| crystal | system | method | remark | solute-induced increase in specific grain boundary resistance [fΩ m²] | AR [fΩ m²] | 1 − T̄ (T̄ = mean electron transmission probability) [%] | area-normalised Landauer conductance, G/A [×10¹⁵ S/m²] |
|---|---|---|---|---|---|---|---|
| Cu at the (11-23)[1-100] symmetric tilt grain boundary in hcp Ru | solute in place of Ru, solute density per area 3.63 nm⁻² | PBEsol + Landauer transport | the same calculation in r2SCAN missed its lab check on pure metals' clean boundaries; may not be converged | -0.020 | 0.628 | 52.1 | 0.8297 |
| nitrogen impurity at the Σ5 (310)[001] symmetric tilt boundary in fcc copper | interstitial solute, N/A = 4.95 nm⁻² | PBEsol + Landauer transport | the same calculation in r2SCAN missed its lab check on pure metals' clean boundaries; may not be converged | 0.76 | 0.911 | 51.1 | 0.5609 |
| Mo substituting for Ni at the Σ3 (112)[1-10] symmetric tilt grain boundary in CsCl-type NiAl | segregant areal density 4.98 nm^-2 | LAK + Landauer transport | the same calculation in r2SCAN missed its lab check on pure metals' clean boundaries; may not be converged | 0.8 | 1.11 | 53.6 | 0.4848 |
| H at the Σ11 (113)[1-10] STGB in fcc Rh | interstitial solute, N/A = 8.35 nm⁻² | PBEsol + Landauer transport | the same calculation in r2SCAN missed its lab check on pure metals' clean boundaries | 0.037 | 0.238 | 35.9 | 1.505 |